First-principles data

When EuMoCoP2 in I-4m2 is calculated with GGA-PBEsol, the shear sound speed (polycrystalline) is 2.766 km s⁻¹ and the elastic Debye temperature θD is 361.6 K.

We ran MACE-MPA-0 (machine-learned potential) on calcium aluminum indium oxide (CaAlInO₄) in P2₁/m, no. 11 and found that its shear sound speed (polycrystalline) is 2.684 km s⁻¹ and its elastic Debye temperature θD is 380.3 K.

When HfZrZn2 in P4/mmm is calculated with HISS, the shear sound speed (polycrystalline) is 2.610 km s⁻¹ and the elastic Debye temperature θD is 329.4 K.

When Li₂Mg₂TlGaO₆ in C2, no. 5 is calculated with GGA-PBEsol, the shear sound speed (polycrystalline) is 3.563 km s⁻¹ and the elastic Debye temperature θD is 548.1 K.

We ran GGA-PBEsol on CdBe₃S₂Te₂ in Pm, no. 6 and found that its shear sound speed (polycrystalline) is 2.694 km s⁻¹ and its elastic Debye temperature θD is 326.4 K.

We ran GGA-PBEsol on B5PAs3Sb in R3m and found that its shear sound speed (polycrystalline) is 4.844 km s⁻¹ and its elastic Debye temperature θD is 658.1 K.

When Ba₄Se₃Te in Pmmm, no. 47 is calculated with GGA-PBEsol, the shear sound speed (polycrystalline) is 2.033 km s⁻¹ and the elastic Debye temperature θD is 202.3 K.

We ran GGA-PBEsol on magnesium mercury telluride (MgHgTe₂) in Cm, no. 8 and found that its shear sound speed (polycrystalline) is 1.464 km s⁻¹ and its elastic Debye temperature θD is 151.4 K.

We ran r²SCAN on MoWCo6 in Cmmm (remark: doubtful) and found that its shear sound speed (polycrystalline) is 3.387 km s⁻¹ and its elastic Debye temperature θD is 498.4 K.

When ZnC₄H₄Se₂S₂ in C2, no. 5 is calculated with GGA-PBEsol, the shear sound speed (polycrystalline) is 1.856 km s⁻¹ and the elastic Debye temperature θD is 238.0 K.

When lanthanum yttrium scandium antimonide (LaYSc₂Sb₂) in Imma, no. 74 is calculated with SevenNet-l3i5 (machine-learned potential), the shear sound speed (polycrystalline) is 2.103 km s⁻¹ and the elastic Debye temperature θD is 232.9 K.

When TaAlSn in Imma is calculated with HSE, the shear sound speed (polycrystalline) is 2.564 km s⁻¹ and the elastic Debye temperature θD is 301.2 K.

We ran PET-OMat-S (machine-learned potential) on Sc₃Rh₃FeCo₂Cd₃ in Imm2, no. 44 and found that its shear sound speed (polycrystalline) is 2.088 km s⁻¹ and its elastic Debye temperature θD is 276.5 K.

We ran PET-MAD-S 1.6 (machine-learned potential) on calcium lead fluoride (Ca₃PbF₈) in Pm3̄m, no. 221 and found that its shear sound speed (polycrystalline) is 2.858 km s⁻¹ and its elastic Debye temperature θD is 390.0 K.

We ran GGA-PBEsol on the Rh-Cu-Ni compound Rh₃CuNi₄ in P4/mmm, no. 123 and found that its shear sound speed (polycrystalline) is 3.145 km s⁻¹ and its elastic Debye temperature θD is 460.7 K.

We ran GGA-PBEsol on La₂Co₂GeSi in P4mm, no. 99 and found that its shear sound speed (polycrystalline) is 2.204 km s⁻¹ and its elastic Debye temperature θD is 271.7 K.

When Sr₄BrCl₇ in Pm, no. 6 is calculated with GGA-PBEsol, the shear sound speed (polycrystalline) is 1.831 km s⁻¹ and the elastic Debye temperature θD is 195.8 K.

When Ba3SrBi2In2S10 in Cm is calculated with PET-OMat-S+D3(BJ) (machine-learned potential), the shear sound speed (polycrystalline) is 2.120 km s⁻¹ and the elastic Debye temperature θD is 236.1 K.

We ran PET-OMat-S (machine-learned potential) on the Y-Hf-Ti-Ir compound Y₂HfTi₃Ir₄ in C222, no. 21 and found that its shear sound speed (polycrystalline) is 1.829 km s⁻¹ and its elastic Debye temperature θD is 226.6 K.

We ran r²SCAN on the Ta-Au compound TaAu in Pmmn, no. 59 and found that its shear sound speed (polycrystalline) is 2.090 km s⁻¹ and its elastic Debye temperature θD is 268.6 K.

We ran GGA-PBEsol on cadmium lead selenide (CdPb₃Se₄) in Pm3̄m, no. 221 and found that its shear sound speed (polycrystalline) is 1.868 km s⁻¹ and its elastic Debye temperature θD is 206.8 K.

We ran r²SCAN on the Zr-Sc-Al compound ZrSc₂Al₉ in P3̄m1, no. 164 and found that its shear sound speed (polycrystalline) is 4.736 km s⁻¹ and its elastic Debye temperature θD is 604.7 K.

We ran GGA-PBEsol on CrB-type HfPt and found that its shear sound speed (polycrystalline) is 1.899 km s⁻¹ and its elastic Debye temperature θD is 241.9 K.

We ran GGA-PBEsol on GaAl₂B₂N₅ in R3m, no. 160 and found that its shear sound speed (polycrystalline) is 5.381 km s⁻¹ and its elastic Debye temperature θD is 864.8 K.

When Mg₂LaSc₃Zr₂O₂ in Fmmm, no. 69 is calculated with GGA-PBEsol, the shear sound speed (polycrystalline) is 3.413 km s⁻¹ and the elastic Debye temperature θD is 425.4 K.

We ran PET-OMAD-S (machine-learned potential) on MgCdSi2As4 in I-4 and found that its shear sound speed (polycrystalline) is 2.469 km s⁻¹ and its elastic Debye temperature θD is 287.0 K.

We ran GGA-PBEsol on SrCaI₂Br₂ in P1̄, no. 2 and found that its shear sound speed (polycrystalline) is 1.486 km s⁻¹ and its elastic Debye temperature θD is 152.1 K.

When CoPdNi2In in P3m1 is calculated with GGA-PBEsol, the shear sound speed (polycrystalline) is 2.009 km s⁻¹ and the elastic Debye temperature θD is 278.7 K.

When potassium cadmium indium selenide (KCd₂InSe₄) in I4̄2m, no. 121 is calculated with GGA-PBEsol (remark: doubtful: it relaxed to a cell whose proportions differ from the given one's by over 8%), the shear sound speed (polycrystalline) is 1.145 km s⁻¹ and the elastic Debye temperature θD is 123.4 K.

We ran GGA-PBEsol on HgPb₂ICl₃ in Cm, no. 8 and found that its shear sound speed (polycrystalline) is 0.884 km s⁻¹ and its elastic Debye temperature θD is 89.42 K.

We ran GGA-PBEsol on the Pt-Cu-Ag-Ga compound Pt₄CuAgGa₂ in Cmmm, no. 65 and found that its shear sound speed (polycrystalline) is 1.806 km s⁻¹ and its elastic Debye temperature θD is 249.5 K.

When BaSr₅S₂Se₄ in Cm, no. 8 is calculated with MACE-MPA-0+D3(BJ) (machine-learned potential), the shear sound speed (polycrystalline) is 2.613 km s⁻¹ and the elastic Debye temperature θD is 277.4 K.